Cl6CsNaSr2 [R3]; r²SCAN; calculated electronic band gap: 5.8 eV